Calculated properties

crystal; functional; remark; result
the Σ35 (513)[11-2] symmetric tilt grain boundary in rock-salt TaC; r²SCAN; -; "shortest C-C distance 1.52 Å; shortest C-Ta distance 2.09 Å; shortest Ta-Ta distance 2.87 Å"
the Σ15 (5-12)[11-2] symmetric tilt grain boundary in diamond-cubic C; r²SCAN; a lower structure may exist; shortest C-C distance 1.43 Å